Computed values

compound & system & theory & remark & result \\
\hline
bare cobalt(0001) & reaction Ru(EtCp)2 → C14H17Ru* + H* (by C-H scission; Ru(EtCp)2 = bis(ethylcyclopentadienyl)ruthenium) at a full inhibitor layer of butanethiol (bound by BuSH → C4H9S* + ½ H2; 6.1 per nm²), less one molecule per cell,, 1.47 nm² cell, gas at 10 Pa & transition-state theory on rev-vdW-DF2//r2SCAN+rVV10 & not checked against measurements; an unconfirmed saddle; assumes that the H is carried off; with estimated vibrations & log10 of the net rate per site in s⁻¹, ignoring competing reactions (150 °C) -14.2; log10 of the net rate per site in s⁻¹, ignoring competing reactions (250 °C) -11.8; log10 of the net rate per site in s⁻¹, ignoring competing reactions (350 °C) -10.1 \\
the reaction SiF* → F* + Si* on Mo(111) & - & optB88-vdW//rev-vdW-DF2 & the same calculation in rev-vdW-DF2 missed its lab check & activation barrier from the adsorbed reactant 0.12 eV \\
Si–H bond cleavage in the silicon cluster model SiH(SiH3)2-H by OH⁻ in aqueous solution & 3 further explicit waters, etchant at 1 mol/L, associative path & r2SCAN-D4/SMD//B3LYP-D4 & this method missed its lab check & Gibbs energy of the reactant complex relative to the separated reactants (25 °C) 29.4 kJ/mol; Gibbs energy of the first transition state relative to the separated reactants (Si-O forms, 25 °C) 45.8 kJ/mol; Gibbs energy of the first intermediate relative to the separated reactants (adduct, 25 °C) 36.0 kJ/mol; Gibbs energy of the second transition state relative to the separated reactants (Si-H breaks, 25 °C) 63.6 kJ/mol; Gibbs energy of the second intermediate relative to the separated reactants (with the bond broken and a new group on the center, 25 °C) 50.3 kJ/mol; Gibbs energy of the product complex relative to the separated reactants (25 °C) -61.5 kJ/mol \\
4H-carborundum & point defect Al_Si, 4H polytype, charge 0, spin 1/2, on the hexagonal site of Si, about C1 symmetry, nucleus: Si with 4 C at 1.86 to 1.90 Å, 4.83 Å from the atom with the most spin & PBEsol on HSE06 geometries & the cell is far too small for this state; sensitive to the k-mesh & net spin on the atom (in its Voronoi cell) 0.005 electrons \\
amorphous In-Ga-Zn-O (In:Ga:Zn = 4:2:3) & O atom (bonded to 1 In and 2 Ga at 1.84 to 2.21 Å), defect-free, quenched sample 1 & LAK on r2SCAN geometries & such values missed their lab check; a learned potential made the glass & quadrupole coupling C_Q of ¹⁷O -4.63 MHz \\
Ti3AlC(001)/a-HfO2/Ti3AlC(001) stack & interface 1 & LAK & one small model of the interface; the same calculation in HSE06 failed its lab check & electron barrier from the Fermi level to the oxide's CBM 0.94 eV \\
HF on amorphous SiO2 bearing 4.1 nm⁻² F & coverage 0.69 per nm², intact & r2SCAN+rVV10 & one small patch, and a learned potential made the glass; the surface is metastable, as it has a lower form & shortest hydrogen bond (F-H···O, from the adsorbate's H to the acceptor) 1.72 Å; largest change in F-H bond length on adsorption 0.018 Å \\
surface reaction SiF3* → SiF2* + F* on the Si-terminated MnP-type RhSi(011) surface (axes b < a < c) & - & RPBE//rev-vdW-DF2 & - & activation barrier from the adsorbed reactant 0.18 eV \\